ZrPd<sub>2</sub>Cu (I4/mmm, #139) was studied in r2SCAN+rVV10, where its atomic volume equals 15.3 A^3/atom.
Within PBEsol, a neutral scandium-site vacancy (V<sub>Sc</sub>) in ScCoCuSn (F-43m, #216) (32-atom supercell) is found to have a density of states within about 0.4 eV of the Fermi energy of 0.766 states/eV per atom.
Within r²SCAN, a neutral molybdenum-site vacancy (V<sub>Mo</sub>) in RbLaMo<sub>2</sub>O<sub>8</sub> (P4/nnc, #126) (vs. pure elements, 24 atoms/cell) is found to have a formation enthalpy of 12.11 eV.
Within rVV10, Zr<sub>2</sub>WTiTe<sub>8</sub> (C2/m, #12) is found to have a min. optical phonon freq. at Γ (imag. as negative) of 46.50 cm⁻¹.
Sc<sub>7</sub>BiTe<sub>2</sub>Se<sub>2</sub> (P1, #1) (long dopant–dopant distance) was studied in optB86b-vdW (remark: doubtful: it includes the strain energy of another functional's geometry), where its pair association energy (negative favors association) equals -2.088 eV.
a CsHS<sub>2</sub>O<sub>7</sub>(001) slab (P-1, #2) (slab thickness = 8.6 Å) was studied in HSE06, where its slab thickness between the outermost nuclei equals 7.970 Å and its shortest interatomic distance d<sub>min</sub> equals 1.019 Å.
Within r²SCAN, gallium replacing aluminum (Ga<sub>Al</sub>) in Ti<sub>3</sub>Mo<sub>3</sub>PtAl (R3, #146) (on 1 of 4 sublattice sites) is found to have a cell parameter a of 7.055 Å, a c of 8.655 Å, a mean dopant–neighbour distance over the 12 closest atoms of 2.797 Å and a relative change in mean atomic volume of -0.140 %.
Within r²SCAN, LaPdGaAl (R3m, #160) is found to have an atomic volume of 21.8 A^3/atom.
A neutral strontium-site vacancy (V<sub>Sr</sub>) (6-fold site) in Sr<sub>4</sub>Te<sub>3</sub> (R-3m, #166) (28-atom supercell) was studied in r²SCAN (remark: doubtful: the moment doesn't fit the electron count, so bands are partly filled on this k-mesh), where its total spin magnetic moment of the cell equals 1.778 μB and its largest local magnetic moment (spin contribution) equals 0.070 μB.
The (11-20) surface of Sc2SnN (R-3m) (9.8 Å film) was studied in TASK, where its density of states within about 0.2 eV of the Fermi energy equals 0.397 states/eV per atom.
Ge_Ru in Ba₂LaRuO₆ (R-3) (on 1 of 4 sublattice sites) was studied in HSE06 (remark: not the ground state; doubtful: it includes the strain energy of another functional's geometry), where its substitutional energy equals 0.23 eV.
Within rVV10, bromine replacing selenium (Br<sub>Se</sub>) (site 2 of 2) in 4Hb-TaSe<sub>2</sub> (on 1 of 32 sublattice sites) (remark: doubtful: the cell isn't fully relaxed) is found to have a density of states within about 0.4 eV of the Fermi energy of 0.531 states/eV per atom.
Ca<sub>3</sub>UO<sub>6</sub> (R-3, #148) was studied in CAM-B3LYP, where its calculated widest gap in the density of states around E<sub>F</sub> equals 7.561 eV and its calculated energy gap between occupied and unoccupied states equals 7.561 eV.
Within PBEsol, AsTe2 (C2/m) is found to have a calculated energy gap between occupied and unoccupied states of 0.000 eV.
Within PBEsol, a (100) film of Nb<sub>2</sub>Se (approximately 14 Å thick, with Sb on the outermost Nb sites) is found to have a mean nearest-neighbour distance of 2.616 Å, a separation of the outermost nuclei along the surface normal of 12.11 Å and a minimum distance d<sub>min</sub> from a substitution site to any atom in the rest of the slab of 2.781 Å.
Within MACE-MPA-0 (machine-learned potential), an YbB<sub>12</sub>(001) slab (Fm-3m, #225) (slab thickness = 11.2 Å) is found to have a surface energy γ of 3.23 J/m^2.